Computed values

According to harmonic transition-state theory on r2SCAN+rVV10//rev-vdW-DF2, the reaction H2O* + O* → 2 OH* on Rh(211) precovered with 7.5 O per nm² (1.07 nm² cell) (remark: the same calculation in rev-vdW-DF2 missed its lab check on clean surfaces' barriers; the layer rearranges into a higher form than its reference, and a lower one may exist; the slab's lower magnetic state isn't used) has a log₁₀(k1/s⁻¹), forward step, per site with θ = 1 for each adsorbed reactant, T = 200 °C of 11.4, a log₁₀(k1/s⁻¹), forward step, per site with θ = 1 for each adsorbed reactant, T = 300 °C of 11.5, a log₁₀(k1/s⁻¹), forward step, per site with θ = 1 for each adsorbed reactant, T = 400 °C of 11.6 and a log10 of the reverse rate coefficient in s⁻¹ per surface site at 300 °C, for unit coverages of the reacting species of 4.8.
At the HSE06 on r2SCAN geometries level, a Zn atom (bonded to 4 O; 2.27 Å from the defect) at interstitial H (charge -1; as a hydroxyl; nearest metals Zn at 2.3 Å, Zn at 2.3 Å, Zn at 2.5 Å, Zn at 2.5 Å and In at 2.6 Å) in amorphous In-Zn-O with In:Zn = 1:5 (remark: such values missed their lab check; a learned potential made the glass; it may ionize in a larger cell; metals trap two of the electrons, and in HSE06 such forms are almost never as stable as charge +1) shows a zinc-67 quadrupolar coupling C_Q of -6.3 MHz.
According to ωB97X-D3(BJ), the gas-phase abstraction by Cl from Cu(N,N'-dimethylacetamidinate), giving Cu(CH3NC(CH2)NCH3) + HCl (Me-amd: N,N'-dimethylacetamidinate) has a Hirshfeld charge q(Cu) in the first product of 0.38 e, a r_Cl–H (new bond in product 2) of 1.28 Å, a Cl–H Mayer bond order in the second product (new bond) of 0.99 and a partial atomic charge of chlorine in the second product (Hirshfeld method) of -0.13 e.
According to LAK with a full core hole on r2SCAN geometries, the O atom (of those within 4 Å) whose 1s level changes most at an O vacancy (charge +2) in amorphous In-Zn-O with In:Zn = 1:2 (remark: such values missed their lab check; a learned potential made the glass; some sites aren't minima in HSE06; some sites include a lasting rearrangement of the glass) has a maximum signed shift among 31 sites of the O K-edge NEXAFS onset from that of the same atom in the defect-free cell of 0.34 eV, an O K-edge NEXAFS onset shift scatter (1σ, N = 31 sites) of 0.37 eV, a mean change in the oxygen K-edge X-ray absorption onset energy of the same atom on introducing the defect (3 sites coordinated to 2 In and 1 Zn) of -0.34 eV, a mean change in the oxygen K-edge X-ray absorption onset energy of the same atom on introducing the defect (8 sites coordinated to 2 In and 2 Zn) of -0.15 eV, a mean change in the oxygen K-edge X-ray absorption onset energy of the same atom on introducing the defect (10 sites coordinated to 1 In and 3 Zn) of -0.11 eV and a ΔE_onset(O K-edge), defect minus pristine at the same atom, mean of 5 sites bonded to 4 Zn of -0.42 eV.
At the r2SCAN+rVV10 on rescaled r2SCAN geometries level, O trapped at a vacancy of Si in zirconium disilicide (ZrSi2) (Cmcm) (lowest in energy of the symmetry-distinct Si sites, O coordination: 1 Si + 2 Zr, incl. vacancy formation relative to elemental Si, H2O reacting to give trapped O and free H2) (remark: not checked against measurements) shows an energy of solution ΔE_sol (ZPE not included) of 0.77 eV and a heat of solution with the ZPE correction calculated in r2SCAN of 0.54 eV.
At the RPBE on rescaled r2SCAN geometries level, a free-standing 4.88 nm thick (100) film of PtAl (P213) (40 atomic layers, both faces Al/Pt-terminated and cut 0.92 Å above the next Al/Pt layer) shows an electronic density of states at the Fermi energy, N(EF) of 0.156 states/(eV atom).
According to DD-r2SCAN, the point defect As(O) in monoclinic zirconia (3-fold Zr-coordinated O site, mean distance 2.09 Å, total magnetic moment 0 μB for q = +3 and 1 μB for q = +2, metastable configuration for q = +3) (remark: it has rearranged away from the named sites; one charge is never the lowest (negative U); such values missed their lab check) has a vertical transition energy for radiative electron capture, initial charge state +3 of 1.32 eV and an optical ionization energy (vertical) for electron detrapping from charge +2 of 4.48 eV.
At the HSE06 ΔSCF on r2SCAN+rVV10 geometries level, a surface Al atom (bonded to 3 N, and to Cl of the adsorbate; 1.8 Å below the adsorbate-free surface's top heavy atom) beside intact adsorbed AlMe2Cl on AlN(0001), with three F for every four top Al atoms (coverage 1.00 per nm²) (remark: its lab check passed, but had no case like this; the slab has an unscreened polarization field; the slab's own field lowers the top's lines by roughly 0.55 eV against the substrate's; its calibration, in a metal, may not carry over; at best metastable, as a reacted form is lower; a bond of the surface opens) shows an Al 2p3/2 BE (vs. E_vac of the adsorbate-free surface, one-point calibration to experiment) of 80.39 eV.
At the rev-vdW-DF2 level, an ordered monolayer of the thiol C6HF5S (R-SH → RS* + ½ H2, R = pentafluorophenyl) on clean (110) facet of RuAl (remark: this kind of calculation missed its lab check; r2SCAN+rVV10's magnetism here may be an artefact; at one density or more, a packing with broken molecules is lower, so the layer may not last) shows a grafting density giving the lowest per-molecule energy (of 2.66, 3.19 and 3.99) of 2.66 molecules/nm².
According to r2SCAN with half a core hole, an O atom (neighbours Zn at 1.82 Å (which has 3 O), Zn at 1.86 Å (4 O), Zn at 1.97 Å (4 O); 3.28 Å from the defect) at an O vacancy (charge 0; the missing O was bonded to 2 Ga and 2 Zn; nearest metals Ga at 1.4 Å, Ga at 1.6 Å, Zn at 2.3 Å, Zn at 2.8 Å and Zn at 2.9 Å) in amorphous Ga-Zn-O with Ga:Zn = 1:1 (1 eV line broadening, absolute energy scale set by the measured peak of ZnO) (remark: not checked against measurements; a learned potential made the glass) has a X-ray absorption cross-section σ at O K-edge peak 1 of 3 of 1.00 Mb, a maximum cross-section σ_max of O K-edge absorption peak 2 of 3 of 0.49 Mb and a maximum cross-section of the 3rd of 3 peaks in the O K-edge absorption spectrum of 0.57 Mb.
At the r2SCAN level, an O atom (bonded to 2 In and 1 Ga; 3.14 Å from the defect) at an O vacancy (charge 0; the missing O was bonded to 2 In and 1 Ga; nearest metals Ga at 1.4 Å, In at 2.1 Å, In at 2.5 Å, Ga at 2.9 Å and Ga at 3.3 Å) in amorphous In-Ga oxide (In:Ga = 1:2) (remark: not checked against measurements; a learned potential made the glass; with the core hole its sign may differ) shows an O 1s binding energy shift without final-state effects, relative to the O average in the defect-free film of 0.03 eV and a change in the atom's initial-state O 1s binding energy on introducing the defect of -0.03 eV.
According to r2SCAN on HSE06 geometries, the In(Hf)–Al(Hf) pair in monoclinic hafnium oxide (P21/c) (charge -1, spin 1/2, about C1 symmetry, nucleus: Hf with 7 O at 2.03 to 2.29 Å, 2.13 Å from the atom with the most spin) (remark: this charge is never the stable one) has a spin density integrated over the atom's Voronoi cell of -0.014 electrons.
According to r2SCAN+rVV10, a slab model of the monoclinic HfO2 (-111) surface (P21/c, free-standing, 6 cation layers) (adsorbate-free, 2 Lu substituted for Hf and 1 O removed per 44 Å² cell, Lu one cation layer below the outermost) (remark: not checked against measurements; includes a move of the O vacancy to the surface; the k-mesh can miss a band edge; 4f levels left out) has an E_vac − E_CBM at the surface near the dopants of 1.99 eV.
According to r2SCAN on HSE06 geometries, Ag on Ti's site in rutile TiO2 (P42/mnm) (charge -2, spin 1/2, about C2h symmetry, nucleus: Ti with 6 O at 1.85 to 2.00 Å, 3.58 Å from the atom with the most spin, mean of 4 alike) has a spin density integrated over the atom's Voronoi cell of 0.007 electrons.
At the G0W0@ωB97X-D3(BJ)//ωB97X-D3(BJ) level, gaseous Ge(Me-amd)2 (name: bis(N,N'-dimethylacetamidinato)germanium) (remark: not checked against measurements) shows a binding energy of occupied level 18 counted down from the HOMO, degenerate levels counted once of 20.9 eV, a binding energy of occupied level 19 counted down from the HOMO, degenerate levels counted once of 22.7 eV, a binding energy of occupied level 20 counted down from the HOMO, degenerate levels counted once of 23.5 eV, a binding energy of occupied level 21 counted down from the HOMO, degenerate levels counted once of 26.2 eV and a binding energy of occupied level 22 counted down from the HOMO, degenerate levels counted once of 28.8 eV.
At the HISS level, the point defect Ru(Ge) in rutile germanium dioxide (P42/mnm) (net spin moment: 2 μB for charge 0, 1 μB for charge -1) (remark: such values missed their lab check) shows a 0 K emission peak width (FWHM) for capture of a CBM electron by the 0 charge state of 0.61 eV and an emission FWHM at 0 K for hole capture in charge state -1 of 0.61 eV.